DFT results

With r²SCAN shifted to the HSE06 gap, we obtain for NaGeH (space group P21/m) a refractive index extrapolated to infinite wavelength of 3.07, a high-frequency relative permittivity of 9.41, an index of refraction at 589 nm of 3.47, a long-wavelength Δn of 1.065, a 589 nm birefringence of 1.861 and a photon energy at which the direct absorption coefficient reaches 1 μm⁻¹ of 0.63 eV.
Calculations on AlCo₂La₆ (space group Immm) with r2SCAN meta-GGA yield a mean atoms-in-molecules (AIM) basin volume for La of 29.0 Å3, a mean atoms-in-molecules (AIM) basin volume for Co of 23.4 Å3 and a mean atoms-in-molecules (AIM) basin volume for Al of 33.9 Å3.
With r²SCAN shifted to the HSE06 gap+SOC, we obtain for SnPbBr₄ (space group C2/m) a computed absorption edge offset above Eg of 0.37 eV, a photon energy at which the direct absorption coefficient reaches 10 μm⁻¹ of 3.54 eV, an α_dir(589 nm) of 0.00 per μm and a theoretical maximum power conversion efficiency of a 0.5 μm thick solar cell from direct absorption of 7.4 %.
With r²SCAN+rVV10, we obtain for CeNaTeS (space group R3m) an EFG Vzz (S) of -0.66 ×10²¹ V/m², an EFG asymmetry (S) of 0.01, a S quadrupolar coupling constant CQ (absolute value) of 1.10 MHz and a highest S NQR frequency of 0.551 MHz.
Calculations on CuTlI₂Br₆ (space group P1̄) with r²SCAN+rVV10 yield an occupied I 5p band centre relative to the VBM of -2.61 eV, a number of 4p electrons per bromine atom in filled states of 5.3 and an occupied Br 4p band centre relative to the VBM of -2.53 eV.
With r2SCAN meta-GGA, we obtain for CuSr₂F₈ (space group P1̄) a C24 of 0.6 GPa, a C25 of 1.9 GPa, a C26 of -11.4 GPa, a C34 of 10.5 GPa, a C35 of 9.3 GPa and a C36 of -14.8 GPa.
With r²SCAN+U, we obtain for NpTlNaCl₅ (space group C2/c) a magnetization of 0.18 T.
Calculations on LiPdI₄O₁₂ (space group P1̄) with HSE06 hybrid DFT yield a computed direct band gap of 2.36 eV.
Calculations on Co6Sn2B (space group Fm-3m) with r2SCAN meta-GGA yield a C11 of 209 GPa, a C12 of 146 GPa and a C44 of 92.0 GPa.
Calculations on SrNb2As2 (space group I4/mmm) with r2SCAN meta-GGA yield an ε2 at 3 eV excluding the intraband (Drude) term of 14 and an ε2 at 5 eV excluding the intraband (Drude) term of 7.6.
Calculations on MgIr2Zn3Ge2 (space group P3m1) with r2SCAN meta-GGA yield a ħω_p (intraband, unscreened) of 5.32 eV, a minimum unscreened ħω_p over polarizations of 1.52 eV, a lowest bulk plasmon energy of 17.68 eV, a solar absorptance of an opaque sample of 49 %, a T_lum (film thickness 10 nm) of 33 % and a width of the hyperbolic region of 0.46 eV.
With r2SCAN meta-GGA, we obtain for Rh₅YSb₂ (space group Immm) a DOS at EF with SOC of 0.65 per eV per atom.